Calculated properties

bare Cu(111) vs. methylated a-SiO2 as a SiOCH model (2.8 nm⁻² Si-CH3, 1.4 nm⁻² OH), initial uptake of dichlorobis(cyclopentadienyl)hafnium with no inhibitor, precursor at 10 Pa; transition-state theory on r²SCAN+rVV10 (no better than guessing on published processes) (remark: this method missed its lab check on sticking probabilities; first steps on ideal surfaces, not a film's selectivity; one patch of a glass that a learned potential made; the limits are for a further step that takes 1 s or no time; the slab may have a lower form; this approach missed its lab check on selectivity; uptake on Cu(111) may be too high); lower limit of log10 of the uptake rate on Cu(111) over that on SiOCH (150 °C) 0.7; lower limit of log10 of the uptake rate on Cu(111) over that on SiOCH (250 °C) -0.9; lower limit of log10 of the uptake rate on Cu(111) over that on SiOCH (350 °C) -0.6; upper limit of log10 of the uptake rate on Cu(111) over that on SiOCH (150 °C) 3.9; upper limit of log10 of the uptake rate on Cu(111) over that on SiOCH (250 °C) 4.4; upper limit of log10 of the uptake rate on Cu(111) over that on SiOCH (350 °C) 4.5